Simulation summary

monoclinic HfO2 in P21/c, interstitial Mo, net spin 1 μB at charge +3 and 2 μB at charge +2, in a metastable form at charge +3 / HISS (remark: the host also self-traps holes; such values missed their lab check) / emission bandwidth at 0 K for hole capture by a center of charge +2: 0.54 eV